First-principles data

A Mn_Zr center in baddeleyite (zirconium(IV) oxide) (charge -1, spin 2, about C1 symmetry, nucleus: Zr with 7 O at 2.06 to 2.31 Å, 3.3 Å from the atom with the most spin) was studied in DD-PBE0 on HSE06 geometries (remark: hardly checked against measurements for such a metal; the isotropic part is numerically unsure by about 3 MHz; the isotropic part lacks core polarization), where its isotropic hyperfine parameter a for zirconium-91 equals -1.84 MHz.
A nearest-neighbor F_O–N_O pair in disilicon dinitride oxide [Cmc21, #36] (in its lowest form at each charge) was studied in DD-r2SCAN (remark: not checked against measurements), where its relaxation volume in charge state 0 equals 3.3 Å3, its slope of the defect formation energy versus biaxial strain in the (001) plane (tensile positive) for charge state 0 equals -72 meV/% and its dE_f/dε (uniaxial stress ∥ [100], tensile ε > 0, q = 0) equals -43 meV/%.
Ir on Sc's site in ScAl7N8 [Cm] (an ordered alloy) was studied in HSE06, where its nearest-neighbor Ir-N distance (charge state +2) equals 1.90 Å, its Δr(Ir) from the lattice site, q = +2 equals 0.12 Å, its nearest-neighbor Ir-N distance (charge state +1) equals 1.94 Å, its Δr(Ir) from the lattice site, q = +1 equals 0.16 Å, its nearest-neighbor Ir-N distance (charge state 0) equals 2.03 Å and its Δr(Ir) from the lattice site, q = 0 equals 0.09 Å.
A nearest-neighbor F_O–F_O pair in theta-aluminum(III) oxide (charge -1, spin 1/2, on the O site with 3 Al at a mean 1.83 Å and the O site with 3 Al at a mean 1.79 Å, about C1 symmetry, nucleus: F with 3 Al at 1.96 to 2.02 Å and 1 F at 2.14 Å, part of the defect, 1.98 Å from the atom with the most spin) was studied in HSE06 (remark: in a test radical the isotropic part was over 25% off the all-electron value), where its isotropic ¹⁹F hyperfine coupling constant equals 171 MHz and its ¹⁹F axial hyperfine parameter (A∥ − a_iso)/2 equals 22.7 MHz.